Calculated properties

bare m-HfO2(-111) surface, surface Hf atom (bonded to 6 O, and to N of the adsorbate; 1.0 Å below the adsorbate-free surface's top heavy atom; one of 2 alike) beside intact adsorbed SiH(NMe2)3, coverage 0.76 per nm² by r²SCAN on r²SCAN+rVV10 geometries => Bader charge of Hf (ground state) 2.64 e, Bader charge of Hf (with the core hole, counting its charge) 2.76 e, range of the initial-state Hf 4f7/2 shifts over the like atoms (highest less lowest) 0.17 eV